First-principles data

formula	system	theory	d(H–H) at the TS (bond formed) [Å]	TS bond length of the Ga–H bond that is cleaved [Å]	TS bond length of the As–H bond that is cleaved [Å]	lower bound on the size of the imaginary frequency along the reaction coordinate at the TS [cm-1]
−3.0% in-plane-strained GaAs(110) with no spectator adsorbates	reaction H* + H* → H2(g) (recombinative desorption) at two bonded surface atoms (Ga-H and As-H), A = 1.27 nm² per surface cell	r2SCAN+rVV10	1.19	1.67	1.81	1099